1. MgZnO2 [R3m], +3.6% biaxial strain in the (10-10) plane, other dimensions held: MS-B86bl energy relative to the unstrained cell 27.51 meV/atom, mean in-plane stress, positive in tension 8.751 GPa
2. zinc-blende CdS, strained +1.5% in shear between [110] and [001]: Stillinger-Weber (force field) energy relative to the unstrained cell 0.813 meV/atom, shear stress 0.697 GPa
3. O3-NaCoO2 [R-3m], +2% biaxial strain in the (0001) plane: AM05+U energy relative to the unstrained cell 8.065 meV/atom, mean in-plane stress, positive in tension 7.063 GPa
4. In₂O₃ [Pbcn], +4.5% equibiaxial strain in (001), other strain components zero: GGA-PBEsol energy relative to the unstrained cell 55.35 meV/atom, mean in-plane stress, positive in tension 14.35 GPa
5. ZrS₂Br₂ [C2/m], -1% (001) biaxial strain: r2SCAN+D3(BJ)-ATM energy relative to the unstrained cell 1.456 meV/atom, mean in-plane stress, positive in tension -0.886 GPa
6. K2ThBr6 [P-31m], +1% uniaxial strain along [11-20]: r2SCAN+D3(BJ) energy relative to the unstrained cell 0.163 meV/atom, uniaxial stress, positive in tension 0.134 GPa
7. wurtzite BN, uniaxial strain ∥ [112̄0]: -3%: rSCAN energy relative to the unstrained cell 17.32 meV/atom, uniaxial stress, positive in tension -31.87 GPa
8. CaTi2O4-type Al₂MgO₄, uniaxial strain ∥ [100]: +2.25%: r²SCAN energy relative to the unstrained cell 6.282 meV/atom, uniaxial stress, positive in tension 10.27 GPa
9. CaSrO₂ [I4₁/amd], uniaxial strain ∥ [110]: +3%: r2SCAN+D3(BJ)-ATM energy relative to the unstrained cell 6.755 meV/atom, uniaxial stress, positive in tension 4.653 GPa
10. Pb₂Cu₂ScCa [P3̄m1], +1% (0001) biaxial strain: SevenNet-0 (machine-learned potential) energy relative to the unstrained cell 1.698 meV/atom, mean in-plane stress, positive in tension 1.159 GPa
11. Ba2MnTeO6 [Fm-3m], +1.5% biaxial strain in the (001) plane, other dimensions held: MACE-MPA-0 (machine-learned potential) (remark: not the ground state) energy relative to the unstrained cell 4.731 meV/atom, mean in-plane stress, positive in tension 3.299 GPa
12. RbAg2RhF6 [R-3], +1.6% biaxial strain in the (11-20) plane, other dimensions held: WC energy relative to the unstrained cell 2.269 meV/atom, mean in-plane stress, positive in tension 1.305 GPa